First-principles data

When F1 H2 Mg1 Rb1 (space group No. 123) (+2.25% strain along [110], no Poisson relaxation) is calculated with PET-OMAD-S (machine-learned potential), the E_strained − E_unstrained is 1.785 meV/atom and the uniaxial stress (tension positive) is 1.824 GPa.
When As1 Cd1 P1 Sn1 (space group No. 24) ((100) plane strained biaxially by +1%) is calculated with r2SCAN+D3(BJ)-ATM, the E_strained − E_unstrained is 1.282 meV/atom and the mean in-plane stress σ∥ (positive = tensile) is 0.767 GPa.
We ran PBEsol on 2H-SiC (space group P63mc) (+1.5% biaxial strain in the (11-20) plane) and found that its E_strained − E_unstrained is 7.221 meV/atom and its mean in-plane stress σ∥ (positive = tensile) is 7.974 GPa.
When Au5 Mn1 (space group No. 189) (shear strain of +2.25% between the [0001] and [1-100] directions) is calculated with PET-OMat-S (machine-learned potential), the E_strained − E_unstrained is 0.640 meV/atom and the shearing stress (τ) is 0.524 GPa.
When Ba2 Bi1 O6 Sb1 (space group No. 12) (under uniaxial strain of +3% in the [100] direction) is calculated with PBEsol, the E_strained − E_unstrained is 6.653 meV/atom and the uniaxial stress (tension positive) is 4.509 GPa.
We ran PBEsol on ordered Mg0.5Zn0.5SiSb1.5P0.5 (space group No. 1) (+1.6% strain along [001], no Poisson relaxation) and found that its E_strained − E_unstrained is 2.069 meV/atom and its uniaxial stress (tension positive) is 1.584 GPa.
When Al4 Ga1 N2 P3 (space group No. 119) ((001) plane strained biaxially by -3.6%) is calculated with r2SCAN, the E_strained − E_unstrained is 24.12 meV/atom and the mean in-plane stress σ∥ (positive = tensile) is -6.996 GPa.
When monoclinic AlNbO4 (space group C2/m) (+1.5% uniaxial strain along [010]) is calculated with r2SCAN, the E_strained − E_unstrained is 2.283 meV/atom and the uniaxial stress (tension positive) is 4.136 GPa.
When ordered Si0.3Ge0.7 (space group No. 160) ((0001) in-plane biaxial strain of +2%, no out-of-plane cell relaxation) is calculated with GFN1-xTB (tight binding), the E_strained − E_unstrained is 9.604 meV/atom and the mean in-plane stress σ∥ (positive = tensile) is 3.061 GPa.
We ran PBEsol on Ga3AlN3As (space group P3m1) (+3.6% shear strain between [1-100] and [11-20]) (remark: doubtful) and found that its E_strained − E_unstrained is 4.519 meV/atom.
When Ge1 Pt3 Si2 Ti1 Zr2 (space group No. 44) (shear strain of +0.75% between the [010] and [001] directions) is calculated with r2SCAN, the E_strained − E_unstrained is 0.269 meV/atom and the shearing stress (τ) is 0.623 GPa.
When InPO4 (space group Cmmm) (+3.6% shear strain between [010] and [100]) is calculated with SevenNet-l3i5 (machine-learned potential), the E_strained − E_unstrained is 1.863 meV/atom and the shearing stress (τ) is 1.627 GPa.
We ran LDA on CdSiP2 (space group I-42d) (+2% biaxial strain in the (100) plane, other dimensions held) and found that its E_strained − E_unstrained is 9.054 meV/atom and its mean in-plane stress σ∥ (positive = tensile) is 3.533 GPa.
When Mg2AgAlSe4 (space group I-42m) (+0.8% biaxial strain in the (001) plane) is calculated with r2SCAN, the E_strained − E_unstrained is 0.497 meV/atom and the mean in-plane stress σ∥ (positive = tensile) is 0.383 GPa.
When Au1 Sn2 (space group No. 58) ((010) plane strained biaxially by +4.5%) is calculated with PET-OMat-S (machine-learned potential) (remark: doubtful: it relaxed to a cell whose proportions differ from the given one's by over 8%), the E_strained − E_unstrained is 9.837 meV/atom and the mean in-plane stress σ∥ (positive = tensile) is 0.828 GPa.
When ZnBiI (space group Cmcm) (+1.6% uniaxial strain along [001], other dimensions held) is calculated with r2SCAN+D3(BJ)-ATM, the E_strained − E_unstrained is 1.403 meV/atom and the uniaxial stress (tension positive) is 0.769 GPa.
We ran r2SCAN on ordered In0.5Al0.5P0.5As0.5 (space group No. 25) (under uniaxial strain of +1.5% in the [001] direction) and found that its E_strained − E_unstrained is 1.166 meV/atom and its uniaxial stress (tension positive) is 1.048 GPa.
We ran MS-PBEl on Ag2 Au1 F6 Na3 (space group No. 12) ((001) plane strained biaxially by -1.6%) and found that its E_strained − E_unstrained is 1.490 meV/atom and its mean in-plane stress σ∥ (positive = tensile) is -0.677 GPa.
When Al2 B3 N5 (space group No. 119) ((100) plane strained biaxially by -2%) is calculated with r2SCAN, the E_strained − E_unstrained is 15.51 meV/atom and the mean in-plane stress σ∥ (positive = tensile) is -16.45 GPa.
We ran PBEsol on ordered Mg0.5Zn0.5Te (space group No. 115) ((001) in-plane biaxial strain of -2.25%, no out-of-plane cell relaxation) and found that its E_strained − E_unstrained is 9.247 meV/atom and its mean in-plane stress σ∥ (positive = tensile) is -2.264 GPa.
We ran r2SCAN+D3(BJ) on Sb1 Sc1 Se3 (space group No. 11) (under uniaxial strain of +2% in the [100] direction) and found that its E_strained − E_unstrained is 2.298 meV/atom and its uniaxial stress (tension positive) is 1.391 GPa.
When TiP2O6F2 (space group P-3m1) (+1.5% biaxial strain in the (0001) plane, other dimensions held) is calculated with r2SCAN+D3(BJ), the E_strained − E_unstrained is 4.945 meV/atom and the mean in-plane stress σ∥ (positive = tensile) is 4.059 GPa.
When ordered In0.75Ga0.25P0.5As0.5 (space group No. 38) (shear strain of +2.25% between the [100] and [010] directions) is calculated with PBEsol, the E_strained − E_unstrained is 0.848 meV/atom and the shearing stress (τ) is 0.472 GPa.
We ran MACE-MPA-0 (machine-learned potential) on CoPdAg2In (space group P3m1) (+2.4% biaxial strain in the (0001) plane) and found that its E_strained − E_unstrained is 9.815 meV/atom and its mean in-plane stress σ∥ (positive = tensile) is 3.478 GPa.
We ran PET-OMat-S (machine-learned potential) on Fe5 Ni1 (space group No. 123) (+3% strain along [001], no Poisson relaxation) (remark: not the ground state) and found that its E_strained − E_unstrained is 8.627 meV/atom and its uniaxial stress (tension positive) is 8.086 GPa.
When ordered Mg0.75Zn0.25O (space group No. 166) (under uniaxial strain of -0.8% in the [1-100] direction) is calculated with PET-MAD-S 1.6+D3(BJ) (machine-learned potential), the E_strained − E_unstrained is 0.509 meV/atom and the uniaxial stress (tension positive) is -2.341 GPa.
When Bi4 Ge1 Te7 (space group No. 164) (shear strain of +3% between the [1-100] and [0001] directions) is calculated with GFN1-xTB (tight binding), the E_strained − E_unstrained is 3.488 meV/atom and the shearing stress (τ) is 1.395 GPa.
We ran mBEEF on I4 In1 K2 Na1 (space group No. 10) (under uniaxial strain of -0.75% in the [010] direction) and found that its E_strained − E_unstrained is 0.126 meV/atom and its uniaxial stress (tension positive) is -0.098 GPa.
We ran r2SCAN on Rb2PdS2 (space group Immm) (-0.5% uniaxial strain along [100]) and found that its E_strained − E_unstrained is 0.191 meV/atom and its uniaxial stress (tension positive) is -0.464 GPa.
When tetragonal SrTiO3 (space group I4/mcm) (+3.6% shear strain between [110] and [001]) is calculated with PET-MAD-S 1.6 (machine-learned potential), the E_strained − E_unstrained is 4.764 meV/atom and the shearing stress (τ) is 3.807 GPa.
When InSb-I (under uniaxial strain of +1% in the [110] direction) is calculated with HSE06, the E_strained − E_unstrained is 1.002 meV/atom.
We ran mBEEF on Bi1 Ga1 Mg2 O6 (space group No. 146) ((10-10) plane strained biaxially by -1.5%) and found that its E_strained − E_unstrained is 4.594 meV/atom and its mean in-plane stress σ∥ (positive = tensile) is -4.647 GPa.